{"formula": "beta-Ga2O3", "case": "silicon-aluminum pair (Si_Ga–Al_Ga), charge +1, at a 6-fold site of Ga and a 4-fold site of Ga, Cs symmetry, local vibrational mode: the 2nd highest of 4", "xc": "r²SCAN", "fractional contribution of the defect's silicon atom to the kinetic energy of the mode": 0.40, "fractional contribution to the mode's kinetic energy from the larger contributor of 2 oxygen atoms 1.65 Å from the defect's silicon": 0.28, "fraction of the mode's kinetic energy on an O atom 1.65 Å from the defect's Si (smaller fraction of 2 such atoms)": 0.24}
{"formula": "wurtzite AlN", "sg": "#186", "case": "hydrogen-hafnium pair (H_i–Hf_Al), charge -1, C1 symmetry, local vibrational mode: the highest of 3, mainly a stretch of Hf-H", "xc": "r²SCAN", "fractional contribution of the defect's hydrogen atom to the kinetic energy of the mode": 0.99, "angle between the c axis and the displacement of the defect H atom [degrees]": 80}
{"formula": "wurtzite GaN", "case": "beryllium-aluminum pair (Be_Ga–Al_Ga), charge 0, Cs symmetry, local vibrational mode: the 7th highest of 8, shared by the defect's Be and Al, in a phonon gap", "xc": "r²SCAN", "fractional contribution of the defect's aluminum atom to the kinetic energy of the mode": 0.33, "fractional contribution of the defect's beryllium atom to the kinetic energy of the mode": 0.26, "squared amplitude of the normalised mass-weighted eigenvector on one N atom at a distance of 1.88 Å from the defect Al": 0.08, "angle between the c axis and the displacement of the defect Al atom [degrees]": 87}
{"formula": "2H-MoS2", "sg": "#194", "case": "tungsten-nitrogen pair (W_Mo–N_S), 2H polytype, at the measured lattice, charge 0, Cs symmetry, local vibrational mode: the highest of 3", "xc": "r²SCAN", "fractional contribution of the defect's nitrogen atom to the kinetic energy of the mode": 0.91, "mode KE fraction on one W (1.99 Å from defect N)": 0.02, "angle between the c axis and the displacement of the defect N atom [degrees]": 31}
{"formula": "4H-SiC", "sg": "#186", "case": "oxygen-carbon pair (O_i–C_i), 4H polytype, charge -1, Cs symmetry, local vibrational mode: the 4th highest of 5 found about its light atoms, mostly of atoms other than the defect's C and O, in a phonon gap", "xc": "r²SCAN", "largest single-atom fractional contribution to the kinetic energy of the mode among 3 nearby carbon atoms": 0.20, "mode KE fraction on one Si (1.92 Å from defect O)": 0.15, "fractional contribution of a nearby carbon atom to the kinetic energy of the mode (2nd highest of 3 such contributions)": 0.11, "normalised kinetic energy distribution (KED) weight of the C atom contributing 3rd most to the mode out of 3 nearby": 0.08, "fractional contribution of the defect's carbon atom to the kinetic energy of the mode": 0.06, "fraction of the mode's kinetic energy on one C atom 1.41 Å from the defect C atom": 0.05}
{"formula": "A-La2O3", "case": "vacancy-silicon pair (V_La–Si_La), charge -2, C1 but nearly Cs symmetry, local vibrational mode: the 3rd highest of 5", "xc": "r²SCAN", "fractional contribution of the defect's silicon atom to the kinetic energy of the mode": 0.45, "fractional contribution to the mode's kinetic energy from the larger contributor of 2 oxygen atoms 1.67 Å from the defect's silicon": 0.31, "fraction of the mode's kinetic energy on an O atom 1.67 Å from the defect's Si (smaller fraction of 2 such atoms)": 0.18, "squared amplitude of the normalised mass-weighted eigenvector on one O atom at a distance of 1.65 Å from the defect Si": 0.03, "angle between the c axis and the displacement of the defect Si atom [degrees]": 86}
{"formula": "CuAu-I ordered In0.5Ga0.5As", "case": "hydrogen-vacancy pair (H_i–V_As), In and Ga in alternate (001) planes (the real alloy is mostly random), charge +2, C2v symmetry, local vibrational mode: the highest of 3, an asymmetric In-H-In stretch", "xc": "r²SCAN", "remark": "the structure may be metastable in r2SCAN", "fractional contribution of the defect's hydrogen atom to the kinetic energy of the mode": 1, "angle between the c axis and the displacement of the defect H atom [degrees]": 90}
{"formula": "zinc-blende GaAs", "sg": "F-43m", "case": "Mg on Ga's site next to O on As's site, charge -2, Cs symmetry, local vibrational mode: the highest of 3", "xc": "r²SCAN", "fractional contribution of the defect's oxygen atom to the kinetic energy of the mode": 0.90, "squared amplitude of the normalised mass-weighted eigenvector on a Ga atom 1.92 Å from the defect O, larger of 2 such values": 0.04, "lower of the kinetic energy distribution (KED) fractions for the 2 gallium atoms 1.92 Å from the defect's oxygen": 0.04, "displacement angle θ relative to ⟨110⟩ (defect O) [degrees]": 0}
{"formula": "ferroelectric orthorhombic HfO2", "case": "silicon-scandium pair (Si_Hf–Sc_Hf), charge -1, C1 symmetry, local vibrational mode: the highest of 2", "xc": "r²SCAN", "remark": "the structure may be metastable in r2SCAN", "fractional contribution to the mode's kinetic energy from the larger contributor of 2 oxygen atoms 1.67 Å from the defect's silicon": 0.41, "fractional contribution of the defect's silicon atom to the kinetic energy of the mode": 0.31, "fraction of the mode's kinetic energy on an O atom 1.67 Å from the defect's Si (smaller fraction of 2 such atoms)": 0.14}
{"formula": "monoclinic ZrO2", "sg": "P21/c", "case": "interstitial O next to interstitial O, charge -2, C1 symmetry, local vibrational mode: the only one, mainly a stretch of O-O", "xc": "r²SCAN", "fraction of the mode's kinetic energy on the other of the two defect O atoms": 0.50, "mode kinetic energy fraction on one of the two defect O atoms": 0.48}
{"formula": "2H-WSe2", "case": "nitrogen-nitrogen pair (N_Se–N_Se), 2H polytype, at the measured lattice, charge 0, Cs symmetry, local vibrational mode: the 2nd highest of 8, shared by the defect's N and N", "xc": "r²SCAN", "fraction of the mode's kinetic energy on the other of the two defect N atoms": 0.53, "mode kinetic energy fraction on one of the two defect N atoms": 0.42, "angle between the c axis and the displacement of the other of the two N atoms in the defect [degrees]": 22}